Calculated properties

TlTmSe₂ in No. 166; HSE (remark: 4f levels left out); calculated electronic band gap: 1.57 eV
Sr₇Re₄O₁₉ in No. 12; HSE; calculated electronic band gap: 1.12 eV
K₂P₃ in No. 69; GW (G0W0@r²SCAN); calculated electronic band gap: 1.94 eV
EuAg₂InS₄ in No. 121; HSE; calculated electronic band gap: 0.00 eV